Computed values

| Compound | Symmetry | Theory | Result |
|---|---|---|---|
| Sr5Rh2Bi | I4/mcm, #140 | DFT-r2SCAN | interband imaginary permittivity ε″ at 0.5 eV 21; interband imaginary permittivity ε″ at 0.75 eV 22; interband imaginary permittivity ε″ at 1 eV 23; interband imaginary permittivity ε″ at 1.25 eV 14; interband imaginary permittivity ε″ at 1.5 eV 11; interband imaginary permittivity ε″ at 2 eV 12 |
| CuMn2GeS4 | I-42m, #121 | DFT-r2SCAN | interband imaginary permittivity ε″ at 3 eV 6.0; interband imaginary permittivity ε″ at 5 eV 5.5 |
| AuIn4S3 | Pmmn, #59 | r2SCAN+rVV10 | interband imaginary permittivity ε″ at 0.5 eV 26; interband imaginary permittivity ε″ at 0.75 eV 23; interband imaginary permittivity ε″ at 1 eV 22; interband imaginary permittivity ε″ at 1.25 eV 12; interband imaginary permittivity ε″ at 1.5 eV 8.3; interband imaginary permittivity ε″ at 2 eV 9.7 |
| PdRuO4 | Cmmm | DFT-r2SCAN | interband imaginary permittivity ε″ at 0.5 eV 5.6; interband imaginary permittivity ε″ at 0.75 eV 7.6; interband imaginary permittivity ε″ at 1 eV 16; interband imaginary permittivity ε″ at 1.25 eV 12; interband imaginary permittivity ε″ at 1.5 eV 14; interband imaginary permittivity ε″ at 2 eV 12 |
| Zr3Cu4Zn2 | P-3m1 | DFT-r2SCAN | interband imaginary permittivity ε″ at 3 eV 14; interband imaginary permittivity ε″ at 5 eV 9.4 |
| BaCaIr2N2 | P-4m2, #115 | DFT-r2SCAN | interband imaginary permittivity ε″ at 0.5 eV 18; interband imaginary permittivity ε″ at 0.75 eV 22; interband imaginary permittivity ε″ at 1 eV 15; interband imaginary permittivity ε″ at 1.25 eV 12; interband imaginary permittivity ε″ at 1.5 eV 8.5; interband imaginary permittivity ε″ at 2 eV 4.1 |
| BaSrPt4 | F-43m, #216 | DFT-r2SCAN | interband imaginary permittivity ε″ at 0.5 eV 37; interband imaginary permittivity ε″ at 0.75 eV 25; interband imaginary permittivity ε″ at 1 eV 20; interband imaginary permittivity ε″ at 1.25 eV 20; interband imaginary permittivity ε″ at 1.5 eV 26; interband imaginary permittivity ε″ at 2 eV 28 |
| HfMoN | P4/nmm, #129 | DFT-r2SCAN | interband imaginary permittivity ε″ at 3 eV 17; interband imaginary permittivity ε″ at 5 eV 12 |